Calculated properties

| Formula | Space group | Theory | a [angstrom] | Lattice parameter c [angstrom] | D_calc [g/cm3] | Average nearest-neighbor distance ⟨dNN⟩ [angstrom] |
|---|---|---|---|---|---|---|
| AgZn2AlTe4 | I-42m | r2SCAN | 6.231 | 12.21 | 5.435 | 2.656 |